Formula; Space group; Functional; Lowest optical phonon at the zone centre (negative if imaginary) [cm⁻¹]
AuAgBi4; P4/mmm; r²SCAN; 43.35